[r²SCAN molecular dynamics] O₂Si, oxygen recoil atom, α-quartz form, 0 K, 180-atom system, one knock-on event transferring 22.6 eV in the [0.45 0.55 -1 -0.62] direction to an atom with 2 bonded Si neighbours, aimed 48° away from one, initial line of flight missing the O site 4.5 Å ahead by 0.6 Å: number of vacant O sites left = 1, number of vacant Si sites left = 0.00, number of atoms left out of place (interstitial, shifted or on another element's site) = 2, number of atoms that took a like atom's site = 1, final distance of the struck atom from its site = 4.7 Å